Calculated properties

Within PBE+D3(BJ)-ATM, BaSrHf2O6 (space group P4/mmm) (+2% uniaxial strain along [010]) (remark: doubtful) is found to have a reciprocal of the direction-averaged inverse hole effective mass of 1.326 mₑ. Within GGA-PBE, NaH6TeO6F (space group #146) (under uniaxial strain of -2.4% in the [0001] direction) (remark: doubtful) is found to have a reciprocal of the direction-averaged inverse hole effective mass of 5.896 mₑ. HfZrSnO6 (space group #156) (at a pressure of 7.5 GPa) was studied in LDA, where its reciprocal of the direction-averaged inverse hole effective mass equals 0.941 mₑ. MgZnTe2 (space group P3m1) (+1.2% biaxial strain in the (0001) plane) was studied in GGA-PBEsol, where its reciprocal of the direction-averaged inverse hole effective mass equals 0.297 mₑ, its ΔE vs. the undeformed cell equals 1.697 meV per atom and its mean in-plane stress σ∥ (positive = tensile) equals 0.940 GPa. Within GGA-PBEsol, CdSO4 (space group #63) is found to have a reciprocal of the direction-averaged inverse hole effective mass of 1.473 mₑ. Li2SrGeS4 (space group I-42m) (+1.6% biaxial strain in the (001) plane) was studied in PBE+D3, where its reciprocal of the direction-averaged inverse hole effective mass equals 0.773 mₑ, its ΔE vs. the undeformed cell equals 2.743 meV per atom and its mean in-plane stress σ∥ (positive = tensile) equals 1.294 GPa. Within GGA-PBE, Zr2HfO6 (space group #164) (at a pressure of 10 GPa) is found to have a reciprocal of the direction-averaged inverse hole effective mass of 0.712 mₑ. K2AgVS4 (space group #70) was studied in GGA-PBE, where its reciprocal of the direction-averaged inverse hole effective mass equals 1.316 mₑ. PbZnI4 (space group P3m1) (+2.4% biaxial strain in the (0001) plane) was studied in GGA-PBEsol, where its reciprocal of the direction-averaged inverse hole effective mass equals 0.633 mₑ. ScInAl2N4 (space group #82) was studied in GGA-PBE (remark: doubtful), where its reciprocal of the direction-averaged inverse hole effective mass equals 1.603 mₑ. KLaZr2O6 (space group #51) was studied in TPSS (remark: doubtful), where its reciprocal of the direction-averaged inverse hole effective mass equals 2.418 mₑ. Within GGA-PBE, calcite-type MgCO3 ((11-20) in-plane biaxial strain of +1.5%) (remark: doubtful) is found to have a reciprocal of the direction-averaged inverse hole effective mass of 3.023 mₑ. LaHO2 (space group #11) ((001) in-plane biaxial strain of -1.5%) was studied in r²SCAN, where its reciprocal of the direction-averaged inverse hole effective mass equals 2.975 mₑ, its ΔE vs. the undeformed cell equals 3.215 meV per atom and its mean in-plane stress σ∥ (positive = tensile) equals -2.387 GPa. Within vdW-DF-cx, SnWO5 (space group #107) (remark: doubtful) is found to have a reciprocal of the direction-averaged inverse hole effective mass of 1.581 mₑ. Within LAK, LuScIn2N4 (space group #8) (remark: doubtful) is found to have a reciprocal of the direction-averaged inverse hole effective mass of 0.633 mₑ. Measurements on unstrained C (diamond, Fd-3m) find a hole mass of 1.1 m_e (300 K). lonsdaleite (C) ((0001) in-plane biaxial strain of +0.8%) was studied in revPBE+D3(BJ), where its reciprocal of the direction-averaged inverse hole effective mass equals 0.456 mₑ, its ΔE vs. the undeformed cell equals 2.913 meV per atom and its mean in-plane stress σ∥ (positive = tensile) equals 10.22 GPa.